DFT results

Formula; Theory; Result
Σ19(116) grain boundary in W with Cl in hole 1 and Cl in hole 2 and its roomy atom taken out; PET-MAD (a learned potential); "segregation energy per defect -3.11 eV; boundary energy -0.745 J/m²; excess volume 1.22 Å"
Ru (10-12) grain boundary with S at interstitial site 2; PET-MAD (a learned potential); "segregation energy per defect -0.841 eV; boundary energy -0.0458 J/m²; excess volume 0.665 Å"
Σ3 (110) twist grain boundary in Cu with S at interstitial site 1; r2SCAN meta-GGA; "segregation energy per defect -0.709 eV; boundary energy 0.403 J/m²; excess volume 0.841 Å; specific resistance 0.5366 fΩ m²"
Σ11(113) copper grain boundary containing an interstitial oxygen impurity at site 1; r2SCAN (our DFT code, on a learned potential's structure, mesh ang: 32); "segregation energy per defect -0.594 eV; boundary energy -0.538 J/m²"
(10-11) grain boundary of ruthenium whose interstitial holes 1 and 3 are both filled by C; PET-MAD (a learned potential); "segregation energy per defect -0.236 eV; boundary energy -0.176 J/m²; excess volume 1.01 Å"
a (10-15) grain boundary in Ru with C in hole 1 and C in hole 3 and O for its tight atom; PET-MAD (a learned potential, grain ang: 16, relaxed ang: 12); "segregation energy per defect -1.24 eV; boundary energy -0.114 J/m²; excess volume 0.699 Å"
a Σ3(112) grain boundary in Cu with C in hole 1; LDA (Quantum ESPRESSO, on a learned potential's structure); "segregation energy per defect -0.416 eV; boundary energy 0.294 J/m²"
Mo Σ5(310) grain boundary with substitutional P at the tight site; r2SCAN meta-GGA; "segregation energy per defect -2.40 eV; excess volume 0.767 Å; specific resistance 1.185 fΩ m²"
a Σ27(552) grain boundary in Mo with C in hole 2 and S for its tight atom; r2SCAN meta-GGA; "segregation energy per defect -2.43 eV; boundary energy 0.138 J/m²; excess volume 0.688 Å; specific resistance 1.084 fΩ m²"
Σ11(113) GB in Cu with interstitial C (site 2) and substitutional S (open site) in a 4× supercell; PET-MAD (a learned potential); "segregation energy per defect -0.149 eV; boundary energy 0.23 J/m²; excess volume 0.576 Å"
ruthenium (20-23) grain boundary co-doped with carbon (interstitial site 2) and sulfur (tight substitutional site); r2SCAN (our DFT code, relaxing); "segregation energy per defect -1.11 eV; excess volume 0.740 Å; specific resistance 0.944 fΩ m²"
a Σ7(123) grain boundary in W with H in hole 1; PET-MAD (a learned potential); "segregation energy per defect -1.00 eV; excess volume 0.323 Å"
Ir Σ5(310) GB with Si inserted into cavity 1; PET-MAD (a learned potential); "segregation energy per defect -0.977 eV; boundary energy 0.875 J/m²; excess volume 0.777 Å"
Σ5 (100) twist grain boundary in Cu with a vacancy at the loose site; r2SCAN meta-GGA; "segregation energy per defect -0.747 eV; boundary energy 1.04 J/m²; excess volume 0.452 Å; specific resistance 0.1868 fΩ m²"
2-fold supercell of the (10-15) grain boundary in ruthenium containing a monovacancy at the compressed site; r2SCAN meta-GGA; "segregation energy per defect -1.55 eV; boundary energy 2.18 J/m²; excess volume 0.283 Å; specific resistance 0.7223 fΩ m²"
Σ13(134) GB in Rh containing an interstitial S impurity in cavity 1; PET-MAD (a learned potential); "segregation energy per defect -1.73 eV; excess volume 0.619 Å"